vacancy-compensated Ca-doped Pca2₁ ZrO₂, Ca on 3.12% of cation sites and vacancies on 1.56% of O sites, (001) film, -1% biaxial strain, Zr₃₁CaO₆₃ SQS cell, homogeneous polarization switching with polar and spacer layers interchanged
functional: r2SCAN+rVV10
remark: not checked against measurements
switching barrier: 44.2 meV per formula unit
energy of the reversed state relative to the start, with the dopants left in place: 21.3 meV per formula unit
spontaneous polarization (half the charge switched along c): 52.1 μC/cm²

polar Pca2₁ phase of Hf₀.₅Zr₀.₅O₂ with 6.25 cat.% Ce, (111) film, +2% biaxial strain, Hf₁₅Zr₁₅Ce₂O₆₄ SQS cell, homogeneous polarization switching with polar and spacer layers interchanged
functional: DFT (PBEsol)
remark: not checked against measurements; another path to the same state is lower
switching barrier: 65.6 meV per formula unit

polar orthorhombic (Pca21) HfO2 with Sr on 3.12% of the cation sites and compensating vacancies on 1.56% of the O sites, (111) film at 0% biaxial strain, one quasi-random Hf31SrO63 cell, uniform polarization reversal through the tetragonal structure
functional: DFT (PBEsol)
remark: not checked against measurements; the tetragonal structure is distorted
switching barrier: 62.6 meV per formula unit
energy of the reversed state relative to the start, with the dopants left in place: 26.7 meV per formula unit
spontaneous polarization (half the charge switched along c): 49.7 μC/cm²

AlN (wurtzite), Mg content 12.5% and Sn content 12.5% of cation sites, stress-free, single Al₃₆Mg₆Sn₆N₄₈ special quasirandom structure, collective polarization reversal through the hexagonal-BN-like intermediate
functional: r2SCAN meta-GGA
remark: not checked against measurements
switching barrier: 224.6 meV per formula unit
energy of the reversed state relative to the start, with the dopants left in place: -6.1 meV per formula unit
spontaneous polarization (half the charge switched along c): 127.4 μC/cm²

wurtzite AlN containing 8.33 at.% indium relative to total cations, (0001) thin film, in-plane biaxial strain -1%, one Al₄₄In₄N₄₈ quasirandom supercell, homogeneous ferroelectric switching along the path through the planar h-BN-like configuration
functional: HSE06 on r2SCAN+rVV10 geometries
remark: not checked against measurements
switching barrier: 548.3 meV per formula unit

vacancy-compensated La-doped Pca2₁ Hf₀.₅Zr₀.₅O₂, La on 6.25% of cation sites and vacancies on 1.56% of O sites, (001) epitaxial film, biaxial strain of -2%, alloy modelled by one Hf₁₅Zr₁₅La₂O₆₃ SQS, spatially uniform switching by oxygen transit through the metal planes, via Pbcm
functional: DFT-LDA
remark: not checked against measurements
switching barrier: 129.5 meV per formula unit
energy of the reversed state relative to the start, with the dopants left in place: 3.7 meV per formula unit
spontaneous polarization (half the charge switched along c): 65.5 μC/cm²

wurtzite GaN containing 25 at.% ytterbium relative to total cations, stress-free, single Ga₃₆Yb₁₂N₄₈ special quasirandom structure, collective polarization reversal through the hexagonal-BN-like intermediate
functional: DFT-LDA
remark: not checked against measurements
switching barrier: 285.2 meV per formula unit
energy of the reversed state relative to the start, with the dopants left in place: 7.1 meV per formula unit
spontaneous polarization (half the charge switched along c): 118.1 μC/cm²

Y/Ta co-substituted Pca2₁ ZrO₂ (Y on 3.12% of cation sites, Ta on 3.12% of cation sites), zero external stress, single Zr₃₀YTaO₆₄ SQS cell, concerted ferroelectric switching by O migration across the cation layers via Pbcm
functional: HSE06 on r2SCAN+rVV10 geometries
remark: not checked against measurements
switching barrier: 164.0 meV per formula unit

vacancy-compensated Pb-doped Pca2₁ HfO₂, Pb on 3.12% of cation sites and vacancies on 1.56% of O sites, σ = 0, one Hf₃₁PbO₆₃ SQS supercell, coherent polarization reversal with polar/spacer layer exchange
functional: HSE06 on r2SCAN+rVV10 geometries
remark: not checked against measurements; may be too low, as this method's own top may lie elsewhere; another path to the same state is lower
switching barrier: 54.7 meV per formula unit

wurtzite Ga0.75Sc0.25N with Al on 8.33% of the cation sites, stress-free, one quasi-random Ga32Sc12Al4N48 cell, lowest unconstrained path found for polarization reversal in 48 formula units
functional: DFT-LDA
remark: not checked against measurements
switching barrier: 91.1 meV per formula unit

Hf₀.₂₅Zr₀.₇₅O₂ (Pca2₁), σ = 0, one Zr₂₄Hf₈O₆₄ SQS supercell, coherent polarization reversal with polar/spacer layer exchange
functional: HSE06 on r2SCAN+rVV10 geometries
remark: not checked against measurements; may be too low, as this method's own top may lie elsewhere; another path to the same state is lower
switching barrier: 51.2 meV per formula unit

polar orthorhombic (Pca21) Hf0.5Zr0.5O2 with Y on 6.25% of the cation sites and compensating vacancies on 1.56% of the O sites, (111) film at -2% biaxial strain, one quasi-random Hf15Zr15Y2O63 cell, uniform polarization reversal with oxygen crossing the cation planes, through Pbcm
functional: DFT (PBEsol)
remark: not checked against measurements
switching barrier: 136.7 meV per formula unit
energy of the reversed state relative to the start, with the dopants left in place: 9.4 meV per formula unit
spontaneous polarization (half the charge switched along c): 65.5 μC/cm²

polar orthorhombic (Pca21) Hf0.5Zr0.5O2 with Ce on 9.38% of the cation sites, stress-free, one quasi-random Zr15Hf14Ce3O64 cell, uniform polarization reversal through the tetragonal structure
functional: DFT-LDA
remark: not checked against measurements
switching barrier: 36.6 meV per formula unit
energy of the reversed state relative to the start, with the dopants left in place: 3.1 meV per formula unit
spontaneous polarization (half the charge switched along c): 51.9 μC/cm²

vacancy-compensated Sb-doped Pca2₁ ZrO₂, Sb on 12.5% of cation sites and vacancies on 3.12% of O sites, σ = 0, one Zr₂₈Sb₄O₆₂ SQS supercell, coherent polarization reversal with polar/spacer layer exchange
functional: DFT-LDA
remark: not checked against measurements
switching barrier: 29.2 meV per formula unit
energy of the reversed state relative to the start, with the dopants left in place: 27.6 meV per formula unit
spontaneous polarization (half the charge switched along c): 42.6 μC/cm²

Lu/Nb co-substituted Pca2₁ HfO₂ (Lu on 6.25% of cation sites, Nb on 6.25% of cation sites), σ = 0, one Hf₂₈Lu₂Nb₂O₆₄ SQS supercell, coherent polarization reversal with polar/spacer layer exchange
functional: r2SCAN+rVV10
remark: not checked against measurements; another path to the same state is lower
switching barrier: 84.3 meV per formula unit

wurtzite-type ZnO, (0001)-oriented film at +2% biaxial strain, lowest unconstrained polarization-switching path found for 48 formula units
functional: DFT (PBEsol)
remark: not checked against measurements
switching barrier: 52.3 meV per formula unit

wurtzite Ga₀.₇₅Sc₀.₂₅N containing 2.08 at.% boron relative to total cations, stress-free, single Ga₃₅Sc₁₂BN₄₈ special quasirandom structure, collective polarization reversal through the hexagonal-BN-like intermediate
functional: DFT (PBEsol)
remark: not checked against measurements
switching barrier: 244.7 meV per formula unit
energy of the reversed state relative to the start, with the dopants left in place: -0.6 meV per formula unit

wurtzite GaN containing 8.33 at.% lutetium relative to total cations, (0001) epitaxial film, +2% biaxial strain, alloy modeled by one Ga₄₄Lu₄N₄₈ SQS, polarization reversal of 48 formula units along the lowest path found without constraints
functional: r2SCAN meta-GGA
remark: not checked against measurements
switching barrier: 93.1 meV per formula unit

AlN (wurtzite), Mg content 12.5% and Si content 12.5% of cation sites, stress-free, single Al₃₆Mg₆Si₆N₄₈ special quasirandom structure, collective polarization reversal through the hexagonal-BN-like intermediate
functional: r2SCAN meta-GGA
remark: not checked against measurements
switching barrier: 234.9 meV per formula unit
energy of the reversed state relative to the start, with the dopants left in place: -1.0 meV per formula unit
spontaneous polarization (half the charge switched along c): 134.4 μC/cm²

orthorhombic Pca2_1 ZrO₂ with Y and Sc on 6.25% and 6.25% of the cation sites and compensating V_O on 3.12% of the O sites, σ = 0, one Zr₂₈Y₂Sc₂O₆₂ SQS supercell, coherent polarization reversal with polar/spacer layer exchange
functional: HSE06 on r2SCAN+rVV10 geometries
remark: not checked against measurements; a more distorted form of the stress-free polar phase is lower
switching barrier: 20.4 meV per formula unit

AlN (wurtzite), Mg content 16.7% and Zr content 16.7% of cation sites, stress-free, single Al₃₂Mg₈Zr₈N₄₈ special quasirandom structure, collective polarization reversal through the hexagonal-BN-like intermediate
functional: DFT-LDA
remark: not checked against measurements
switching barrier: 74.3 meV per formula unit
energy of the reversed state relative to the start, with the dopants left in place: -6.6 meV per formula unit
spontaneous polarization (half the charge switched along c): 114.3 μC/cm²

wurtzite GaN with Ca on 4.17% of the cation sites and Ti on 4.17% of the cation sites, stress-free, one quasi-random Ga44Ca2Ti2N48 cell, lowest unconstrained path found for polarization reversal in 48 formula units
functional: DFT-LDA
remark: not checked against measurements
switching barrier: 107.8 meV per formula unit

FE o-phase ZrO₂ (Pca2_1) containing substitutional Y (12.5% of cations, filling adjacent bc cation planes in turn) and compensating O vacancies (3.12% of O sites), mechanically free, Zr₂₈Y₄O₆₂ cell, lowest of the unconstrained pathways found for reversing the polarization of 32 formula units
functional: DFT (PBEsol)
remark: not checked against measurements; the polar phase is strongly distorted
switching barrier: 6.6 meV per formula unit

wurtzite GaN with Lu on 41.7% of the cation sites, stress-free, one quasi-random Ga28Lu20N48 cell, lowest unconstrained path found for polarization reversal in 48 formula units
functional: DFT-LDA
remark: not checked against measurements
switching barrier: 68.0 meV per formula unit

polar Pca2₁ phase of HfO₂ with 6.25 cat.% Si, ε = -3% (biaxial), (001) film, Hf₃₀Si₂O₆₄ SQS supercell, uniform P reversal along the tetragonal-mediated path
functional: DFT-LDA
remark: not checked against measurements; the tetragonal structure is distorted
switching barrier: 91.4 meV per formula unit
energy of the reversed state relative to the start, with the dopants left in place: 12.3 meV per formula unit
spontaneous polarization (half the charge switched along c): 58.9 μC/cm²

AlN (wurtzite), Ca content 16.7% and Ti content 16.7% of cation sites, stress-free, single Al₃₂Ca₈Ti₈N₄₈ special quasirandom structure, lowest-barrier path found without constraints for polarization reversal in 48 formula units
functional: HSE06 on r2SCAN+rVV10 geometries
remark: not checked against measurements
switching barrier: 59.2 meV per formula unit

vacancy-compensated Er-doped Pca2₁ Hf₀.₅Zr₀.₅O₂, Er on 6.25% of cation sites and vacancies on 1.56% of O sites, zero external stress, single Hf₁₅Zr₁₅Er₂O₆₃ SQS cell, concerted ferroelectric switching by O migration across the cation layers via Pbcm
functional: r2SCAN meta-GGA
remark: not checked against measurements
switching barrier: 159.0 meV per formula unit
energy of the reversed state relative to the start, with the dopants left in place: 3.5 meV per formula unit
spontaneous polarization (half the charge switched along c): 67.6 μC/cm²

wurtzite ZnO with Ca on 25% of the cation sites, stress-free, one quasi-random Zn36Ca12O48 cell, uniform polarization reversal through the layered hexagonal structure
functional: r2SCAN+rVV10
remark: not checked against measurements
switching barrier: 71.0 meV per formula unit
energy of the reversed state relative to the start, with the dopants left in place: 5.2 meV per formula unit
spontaneous polarization (half the charge switched along c): 69.7 μC/cm²

wurtzite Al₀.₇₅Sc₀.₂₅N containing 8.33 at.% lanthanum relative to total cations, (0001) thin film, in-plane biaxial strain -2%, one Al₃₂Sc₁₂La₄N₄₈ quasirandom supercell, homogeneous ferroelectric switching along the path through the planar h-BN-like configuration
functional: r2SCAN meta-GGA
remark: not checked against measurements
switching barrier: 471.1 meV per formula unit
energy of the reversed state relative to the start, with the dopants left in place: 19.6 meV per formula unit
spontaneous polarization (half the charge switched along c): 121.5 μC/cm²

orthorhombic Pca2_1 Hf₀.₅Zr₀.₅O₂ with Gd and Si on 6.25% and 3.12% of the cation sites and compensating V_O on 1.56% of the O sites, cell relaxed to zero stress, single Zr₁₅Hf₁₄Gd₂SiO₆₃ SQS, all units switched together via the tetragonal structure
functional: DFT-LDA
remark: not checked against measurements
switching barrier: 39.4 meV per formula unit
energy of the reversed state relative to the start, with the dopants left in place: 29.4 meV per formula unit
spontaneous polarization (half the charge switched along c): 45.8 μC/cm²

GaN (wurtzite), Zn content 12.5% and Hf content 12.5% of cation sites, stress-free, single Ga₃₆Zn₆Hf₆N₄₈ special quasirandom structure, lowest-barrier path found without constraints for polarization reversal in 48 formula units
functional: r2SCAN+rVV10
remark: not checked against measurements
switching barrier: 92.9 meV per formula unit

vacancy-compensated Al-doped Pca2₁ Hf₀.₅Zr₀.₅O₂, Al on 6.25% of cation sites and vacancies on 1.56% of O sites, (001) film, -3% biaxial strain, Hf₁₅Zr₁₅Al₂O₆₃ SQS cell, homogeneous polarization switching with polar and spacer layers interchanged
functional: DFT (PBEsol)
remark: not checked against measurements
switching barrier: 51.4 meV per formula unit
energy of the reversed state relative to the start, with the dopants left in place: 35.4 meV per formula unit
spontaneous polarization (half the charge switched along c): 53.4 μC/cm²